Calculated properties

| Crystal | Space group | Method | Remark | Result |
|---|---|---|---|---|
| CoFeGaRh | F-43m, No. 216 | DFT (r2SCAN) | - | unscreened plasma energy of free electrons 5.43 eV; lowest plasmon 1.12 eV; width of clear window above plasmon 0.00 eV; sunlight absorbed by an opaque piece 43 %; daylight through a 10 nm film 15 %; mean interband ε2 from 800 to 2500 nm 8.1 |
| Na3O6Rh2Sc | C2/m, No. 12 | DFT (r2SCAN) | - | volume 10.9 Å³/atom |
| NaO5PZr | C2/c, No. 15 | hybrid DFT (HSE06) | - | calculated least direct gap 5.90 eV; calculated band gap with spin-orbit coupling 5.87 eV |
| Ba2GeBiAs | P21/m | r2SCAN+rVV10 | metallic, and in good metals electrons carry most of the heat | bulk over shear modulus 2.91; longitudinal sound speed 2.64 km/s; transverse sound speed 1.28 km/s; mean sound speed 1.44 km/s; Debye temperature 130 K; minimum lattice thermal conductivity 0.26 W/(m K) |
| Ni2TiZr | P21/m, No. 11 | DFT (r2SCAN) | - | mean interband ε2 from 800 to 2500 nm 44 |
| AsHgO6V | P312, No. 149 | DFT (r2SCAN) | - | mean Bader charge (Hg) 1.28 e; mean Bader charge (V) 2.37 e; mean Bader charge (As) 2.89 e; mean Bader charge (O) -1.09 e |
| Pd2Pt5Al | I4/mmm | DFT (r2SCAN) | - | energy of formation -0.40 eV/atom |
| Ac6WO12 | R-3 | DFT (r2SCAN) | - | mean electron mass 7.60 m_e |
| NbSbZr | I4/mmm, No. 139 | DFT (r2SCAN) | - | volume 21.2 Å³/atom |
| Al5O8 | P63mc, No. 186 | hybrid DFT (HSE06) | - | calculated gap of one spin 7.56 eV |
| Cl8InLi5 | F-43m, No. 216 | DFT (r2SCAN) | - | energy above hull 47 meV/atom; cohesive energy 3.31 eV/atom; density 2.45 g/cm³ |
| Mo13W3 | Amm2, No. 38 | DFT (r2SCAN) | - | mean Bader charge (W) -0.17 e; mean Bader charge (Mo) 0.04 e |
| Sc2S | Pnma | DFT (r2SCAN) | - | net moment 0.14 μB/atom |
| Ba2BiCu3O6 | P4/mmm | r2SCAN+U | - | nearest neighbours (Cu–O) 1.81 Å; nearest neighbours (Bi–O) 2.49 Å; nearest neighbours (Ba–O) 2.80 Å |
| Ag10BaPd2 | Fmmm, No. 69 | DFT (r2SCAN) | - | interband ε2 (0.5 eV) 81; interband ε2 (0.75 eV) 50; interband ε2 (1 eV) 33; interband ε2 (1.25 eV) 21; interband ε2 (1.5 eV) 16; interband ε2 (2 eV) 9.0 |
| Au5Pd4Zn2 | P2/m, No. 10 | DFT (r2SCAN) | - | mean Bader charge (Pd) -0.11 e; mean Bader charge (Au) -0.12 e; mean Bader charge (Zn) 0.52 e |